Computed values

Within optB86b-vdW on r2SCAN geometries, iridium impurity atoms dissolved in Ni2Al3 in P-3m1 (chemical potentials bounded by the elemental phases or spontaneous vacancy formation, competing compounds not considered) (remark: the same calculation in r2SCAN missed its lab check) is found to have an equilibrium activation energy of diffusion by Ni vacancies, from its most stable site (Ni-rich) of 4.88 eV and an equilibrium activation energy of diffusion by Ni vacancies, from its most stable site (Al-rich) of 3.34 eV.

Within PBEsol on r2SCAN geometries, titanium impurity atoms dissolved in trinickel silicide in Pm-3m (chemical potentials bounded by the elemental phases or spontaneous vacancy formation, competing compounds not considered) (remark: the same calculation in r2SCAN missed its lab check; this route is in doubt) is found to have an equilibrium activation energy of diffusion by Ni vacancies, from its most stable site (Ni-rich) of 4.45 eV and an equilibrium activation energy of diffusion by Ni vacancies, from its most stable site (Si-rich) of 1.95 eV.

Within optB86b-vdW on r2SCAN geometries, sodium impurity atoms dissolved in dinickel silicide in Pnma (chemical potentials bounded by the elemental phases or spontaneous vacancy formation, competing compounds not considered) (remark: the same calculation in r2SCAN missed its lab check) is found to have an equilibrium activation energy of diffusion by Ni vacancies, from its most stable site (Ni-rich) of 3.58 eV and an equilibrium activation energy of diffusion by Ni vacancies, from its most stable site (Si-rich) of 1.50 eV.